Computed values

1. aluminum nitride (AlN), H<sub>i</sub>–C<sub>N</sub> complex, charge -1, spin 1/2, about Cs symmetry, nucleus: Al with 3 N at 1.90 to 1.91 Å and 1 C at 1.91 Å, 2.31 Å from the atom with the most spin, mean of 2 alike: HSE06 hybrid DFT (remark: this charge is never the stable one; the isotropic part lacks core polarization) isotropic ²⁷Al hyperfine coupling a 21.8 MHz, axial ²⁷Al hyperfine coupling b (A∥ = a + 2b) 2.54 MHz